{"formula": "alpha-gallium nitride", "case": "point defect Au_Ga, charge -1, spin 1/2, about C3v symmetry, nucleus: Ga with 4 N at 1.88 to 1.96 Å, 3.21 Å from the atom with the most spin, mean of 6 alike", "xc": "DD-PBE0 on HSE06 geometries", "remark": "the isotropic part lacks core polarization", "Fermi contact term for ⁶⁹Ga [MHz]": -4.45, "axial hyperfine coupling constant b of ⁶⁹Ga (with A∥ = a + 2b) [MHz]": 0.36}
{"formula": "cubic gallium arsenide", "case": "Se_As-H_i, charge +1, spin 1/2, about C3v symmetry, nucleus: Ga with 1 H at 1.69 Å and 3 As at 2.42 Å, 3.45 Å from the atom with the most spin", "xc": "r²SCAN on HSE06 geometries", "remark": "this charge is never the stable one; the isotropic part lacks core polarization; in a test radical the isotropic part was over 25% off the all-electron value", "Fermi contact term for ⁶⁹Ga [MHz]": 347, "axial hyperfine coupling constant b of ⁶⁹Ga (with A∥ = a + 2b) [MHz]": 79.8}